HSE06 hybrid DFT predicts that the (100) monoclinic Ga<sub>3</sub>Al<sub>2</sub>P<sub>5</sub> surface [C2] (t<sub>film</sub> = 17.2 Å) has an electron affinity of 3.28 eV.
DFT-LDA predicts that the (11-20) rhombohedral MgCd<sub>2</sub>Hg<sub>2</sub>Te<sub>5</sub> surface [R3m] (t<sub>film</sub> = 4.6 Å) has an electron affinity of 3.47 eV.
DFT (PBEsol) predicts that the (11-20) rhombohedral Ga<sub>3</sub>AlN<sub>2</sub>P<sub>2</sub> surface [R3m] (t<sub>film</sub> = 7.0 Å) has an electron affinity of 4.38 eV.
HSE06 hybrid DFT gives the (11-20) trigonal PbMn<sub>2</sub>Cl<sub>6</sub> surface [P-31m] (t<sub>film</sub> = 12.9 Å) an electron affinity of 3.12 eV.
r2SCAN+rVV10 predicts that the (010) surface of OsTe2 [Pnnm] (16.0 Å film) has an electron affinity of 4.86 eV.
HSE06 hybrid DFT gives a (10-10)-oriented slab of Na<sub>3</sub>Ba<sub>3</sub>AsSb<sub>2</sub> (approximately 7 Å thick, indexed in the ordered unit cell, with Ca on the outermost Ba sites) an electron affinity of 3.23 eV.
r2SCAN meta-GGA gives the (010) orthorhombic Na<sub>5</sub>InO<sub>4</sub> surface [Pmmn] (t<sub>film</sub> = 7.6 Å) an electron affinity of 1.91 eV.
DFT-LDA predicts that the (100) monoclinic SrLaAgSe<sub>3</sub> surface [P2<sub>1</sub>/m] (t<sub>film</sub> = 7.6 Å) has an electron affinity of 3.97 eV.
r2SCAN meta-GGA gives the (010) orthorhombic Zn<sub>3</sub>S<sub>2</sub>Te surface [Imm2] (t<sub>film</sub> = 11.9 Å) an electron affinity of 3.49 eV.
HISS predicts that the (100) tetragonal CsGdTe<sub>4</sub> surface [P4/nbm] (t<sub>film</sub> = 13.5 Å) has an electron affinity of 3.32 eV.
r2SCAN meta-GGA gives the (010) monoclinic ScOF surface (t<sub>film</sub> = 7.7 Å) an electron affinity of 0.83 eV.
r2SCAN meta-GGA gives the (11-20) rhombohedral InAl<sub>4</sub>N<sub>2</sub>P<sub>3</sub> surface [R3m] (t<sub>film</sub> = 3.6 Å) an electron affinity of 3.51 eV.
HSE12 gives the (110) orthorhombic Si<sub>4</sub>C<sub>3</sub>Ge surface [Pmc2<sub>1</sub>] (t<sub>film</sub> = 8.6 Å) an electron affinity of 3.87 eV.
HSE06 hybrid DFT predicts that the (010) monoclinic CaYAgS<sub>3</sub> surface [P2<sub>1</sub>/m] (t<sub>film</sub> = 7.8 Å) has an electron affinity of 3.02 eV.
r2SCAN meta-GGA gives a (110)-oriented surface of MnK2H6 [#225] (11.4 Å thick film) an electron affinity of 2.81 eV.
HSE12s+SOC gives the (100) tetragonal FrLiPo surface [P4/nmm] (t<sub>film</sub> = 15.4 Å) an electron affinity of 2.25 eV.
HSE06 hybrid DFT gives the (010) monoclinic Sc<sub>3</sub>BiS<sub>6</sub> surface [P2<sub>1</sub>/m] (t<sub>film</sub> = 5.6 Å) an electron affinity of 4.17 eV.
DFT (PBEsol) predicts that the (110) cubic Fr<sub>2</sub>ScInCl<sub>6</sub> surface [Fm-3m] (t<sub>film</sub> = 11.6 Å) has an electron affinity of 3.44 eV.
HSE06+D3 gives a two-dimensional crystal of monoclinic PbMnBr<sub>4</sub> [P2/m] (number of layers: 2) an electron affinity of 3.39 eV.
HSE06 hybrid DFT predicts that a two-dimensional crystal of Mo<sub>2</sub>S<sub>2</sub>SeTe (remark: doubtful) has an electron affinity of 3.59 eV.
r2SCAN meta-GGA predicts that a (001)-oriented surface of TlCO2H [#52] (11.7 Å thick film) has an electron affinity of 3.19 eV.
DFT (PBEsol) predicts that the (010) surface of ScSbTe3 [Pnma] (6.3 Å film) has an electron affinity of 4.63 eV.
rVV10 gives a sheet of RhPCl2 [P3m1] (1 layer) (remark: doubtful) an electron affinity of 5.42 eV.
DFT-LDA predicts that a two-dimensional crystal of monoclinic SnWMoS<sub>6</sub> [Cm] (number of layers: 2) has an electron affinity of 5.26 eV.
DFT (PBEsol) predicts that the (101) surface of LaAuO [P4/nmm] (10.6 Å film) has an electron affinity of 3.37 eV.
HLE16 predicts that the (001) monoclinic RbNaMgO<sub>2</sub> surface [C2/c] (t<sub>film</sub> = 6.9 Å) has an electron affinity of 1.51 eV.
HSE06 hybrid DFT gives the (010) orthorhombic NaC surface [Immm] (t<sub>film</sub> = 13.5 Å) an electron affinity of 1.67 eV.
r2SCAN+rVV10 gives the (11-20) trigonal CsYMnBr<sub>6</sub> surface [P312] (t<sub>film</sub> = 10.5 Å) an electron affinity of 3.11 eV.
rev-vdW-DF2 gives a two-dimensional crystal of trigonal GaTeSiAs [P3m1] (1 layer thick) (remark: doubtful) an electron affinity of 4.49 eV.
r2SCAN+rVV10 gives a two-dimensional crystal of ZrTi<sub>2</sub>Sn<sub>2</sub>S<sub>10</sub> an electron affinity of 5.84 eV.
HSE06 hybrid DFT predicts that the (001) monoclinic K<sub>2</sub>OsBr<sub>6</sub> surface [C2/m] (t<sub>film</sub> = 17.8 Å) has an electron affinity of 4.64 eV.
HSE06 hybrid DFT predicts that the (010) monoclinic MgCdZnTe<sub>3</sub> surface [Cm] (t<sub>film</sub> = 4.5 Å) has an electron affinity of 2.90 eV.